Computed values

formula & space group & case & theory & remark & mean density of states in a window of roughly ±0.2 eV centred on E$_F$ [states/eV per atom] \\
\hline
orthorhombic VCoAg(100) & Imm2 & 7.4 Å film & DFT-PBE & doubtful & 1.111 \\
WC-type niobium nitride(11-20) & - & 10.4 Å film & DFT-PBE & - & 0.462 \\
Nb (niobium) & - & (001) slab, 11.4 Å film & DFT-PBEsol & - & 1.200 \\
monoclinic TaNbC$_2$(100) & C2/m & 4.4 Å film & DFT-r2SCAN & - & 0.315 \\
orthorhombic TiVSi$_4$ & F222 & - & DFT-PBEsol & - & 0.326 \\
hexagonal hafnium diboride & - & - & vdW-DF & - & 0.101 \\
Cu (copper) & - & (001) slab, 16.3 Å film & DFT (LDA) & - & 0.308 \\
hcp yttrium(10-10) & - & 15.6 Å film & DFT-PBEsol & - & 1.915 \\
β-tin(110) & I4$_1$/amd & 8.2 Å film & DFT-PBEsol & doubtful: the k-mesh, or the interpolation on it, may be too coarse & 0.642 \\
monoclinic TaWMo$_3$(010) & Cm & 6.7 Å film & DFT-r2SCAN & - & 0.885 \\
hexagonal Sc$_2$SeTe$_2$(11-20) & P-6m2 & 6.5 Å film & DFT-PBE & - & 0.376 \\
TiWN & P3m1 & (11-20) surface, 6.0 Å film & DFT (LDA) & - & 0.700 \\